DFT results

Within r2SCAN+rVV10, the reaction Ga(CH3)3(g) → Ga(CH3)2* + CH3* (dissociative adsorption) at two bonded surface atoms (bare Si and bare Si) on H-terminated Si(110) except at the reaction site (periodic surface cell, 1.25 nm²) (remark: this method missed its lab check on barriers; the saddle may be that of another motion) is found to have an activation barrier from the adsorbed state of 0.03 eV, a relative energy of the transition state (zero = separated reactants) of -0.70 eV, a reverse activation barrier with an intermediate as starting state of 2.18 eV and an overall reaction barrier, maximum energy rise from any state to a subsequent state of 0.03 eV.

Within optB88-vdW//r2SCAN+rVV10, the reaction Mo(CO)3(cht·H)* + H2 → MoH(CO)3* + cht·H2 on amorphous SiO2 with 4.1 OH per nm², carrying the product of O-H* + Mo(cht)(CO)3 → O-Mo(CO)3(cht·H)* (simulation cell cross-section 1.45 nm²) (remark: not checked against measurements; one patch of a glass that a learned potential made; the slab has a lower form) is found to have an E_a from the adsorbed state of 1.19 eV, a ΔE_TS (vs. separated reactants) of 1.01 eV, a reaction energy from the separated reactants to the adsorbed products of 0.16 eV, an E(separated products) − E(separated reactants) of 1.45 eV, an overall energy change from isolated reactants to isolated products (with annealing of the surface) of 1.13 eV and an energy cost of desorbing the volatile by-product of 1.29 eV.